orthorhombic TiHf2TaO8 (titanium hafnium tantalum oxide) (C222) by MACE-MPA-0 (machine-learned potential) (remark: not the ground state) -> average volume per atom 13 A^3/atom
Mn2AlGaGe2 (Imma), spins ferromagnetic by DFT (PBEsol) -> average volume per atom 14 A^3/atom
monoclinic NbAl6 intermetallic (C2/m), uniaxial strain ε = -0.8% along [001] by r2SCAN meta-GGA -> average volume per atom 16 A^3/atom
rhombohedral Pb4HgSe5 (lead mercury selenide) (R-3m) by PET-MAD-S 1.6 (machine-learned potential) -> average volume per atom 28 A^3/atom
monoclinic Y6Sb5S (C2/m) by PET-MAD-S 1.6 (machine-learned potential) -> average volume per atom 28 A^3/atom
monoclinic Sr2SiH8 (C2/m) by MACE-MPA-0 (machine-learned potential) -> average volume per atom 13 A^3/atom
orthorhombic Sc8BiSbTe6 (Fmm2), uniaxial strain ε = +2% along [010] by DFT (PBEsol) -> average volume per atom 25 A^3/atom
triclinic GaBrI2 (P-1), pressure: 4 GPa by HSE06+D3 -> average volume per atom 31 A^3/atom